Calculated properties

## Ni₃PtPd₂Au₂ [Fmm2, no. 42]
revPBE results
remark: doubtful: it includes the strain energy of another functional's geometry
mixing energy relative to Pt₂PdAu and Ni₂PdAu in the Pmm2 structure: -24.20 meV/atom